formula; system; functional; remark; result
low-density non-crystalline InGaZnO4 (mass density 5.24 g/cm³); "O atom (bonded to 1 In, 1 Ga and 1 Zn; 3.44 Å from the defect) at an O vacancy holding one H (charge +1; as H on metal; the missing O was bonded to 2 Ga and 2 Zn; nearest metals Ga at 1.8 Å, Ga at 1.9 Å, Zn at 2.6 Å, Zn at 3.3 Å and Zn at 3.6 Å)"; DFT-r2SCAN; "such values missed their lab check; a learned potential made the glass"; "¹⁷O quadrupolar coupling constant C_Q 4.31 MHz; EFG asymmetry parameter η 0.27"
amorphous multicomponent oxide with In, Ga and Zn cations in a mole ratio of 1:3:2; "O atom (bonded to 1 In, 1 Ga and 1 Zn; 2.94 Å from the defect) at an O vacancy holding one H (charge -1; as H on metal; the missing O was bonded to 3 Ga; nearest metals Ga at 1.4 Å, In at 2.1 Å, Zn at 2.4 Å, Ga at 3.3 Å and Ga at 3.4 Å)"; HSE06 on r²SCAN geometries; "such values missed their lab check; a learned potential made the glass; metals trap two of the electrons, and in HSE06 such forms are almost never as stable as charge +1"; ¹⁷O quadrupolar coupling constant C_Q 5.33 MHz